[r2SCAN] Si [Fd-3m], ordered alloy with Ge on 1 of 16 Si sites, neutral Si15Ge cell of symmetry F-43m, in shear on (111) along [11-2], other stresses relaxed: relative change in shear-plane spacing at 21% shear strain = 0.1 %, relative change in shear-plane spacing at 24.5% shear strain = 0.0 %, relative change in shear-plane spacing at 28% shear strain = -0.3 %, relative change in shear-plane spacing at 31.5% shear strain = -0.6 %, relative change in shear-plane spacing at 33.2% shear strain = -0.8 %, relative change in shear-plane spacing at 34.1% shear strain = -0.9 %
[harmonic transition-state theory on RPBE//rev-vdW-DF2] RhF6 + Si → RhF5 + SiF reaction with all species adsorbed on Rh(111): lg(kf/s⁻¹) at 200 °C, site-normalised, unit coverages = 11.3, lg(kf/s⁻¹) at 300 °C, site-normalised, unit coverages = 11.5, lg(kf/s⁻¹) at 400 °C, site-normalised, unit coverages = 11.6, log10 of the backward rate constant in site⁻¹ s⁻¹ at 300 °C and unit coverages = -11.5
[HSE06 + one-dimensional multiphonon theory] β-Si3N4 [P63/m, No. 176], O replacing N (O_N), at the N site with 3 Si neighbors (average distance 1.73 Å), spin moment 0 μB in the +1 charge state and 1 μB in the 0 charge state (remark: one charge is never the lowest (negative U); one vibration describes it poorly; such values missed their lab check badly, and real capture can be far faster): σp (direct multiphonon, 300 K, q = 0) = 2.2e-21 cm², σp (direct multiphonon, 150 K, q = 0) = 9.8e-22 cm², σp (direct multiphonon, 450 K, q = 0) = 6.4e-21 cm², hole capture coefficient Cp at 300 K by direct multiphonon capture, initial charge state 0 = 2.6e-14 cm³/s, Ea(σp) near 300 K, q = 0 before capture = 0.05 eV
[r2SCAN-D4//ωB97X-D3(BJ)] gas-phase DEA reaction InCl(PH3) + e⁻ → In(PH3)⁻ + Cl (remark: not checked against measurements): reaction threshold energy from thermochemistry at 0 K = 3.92 eV